{"compound": "monoclinic HfO2", "space_group": "No. 14", "system": "Ru_{Hf}, charge -1, spin 1/2, about C1 symmetry, nucleus: Hf with 7 O at 2.04 to 2.25 Å, 3.32 Å from the atom with the most spin", "method": "PBEsol on HSE06 geometries", "remark": "hardly checked against measurements for such a metal; the isotropic part lacks core polarization", "A_iso(¹⁷⁷Hf) [MHz]": 13.4, "axial hyperfine constant b of hafnium-177 with A∥ = a + 2b [MHz]": 0.73}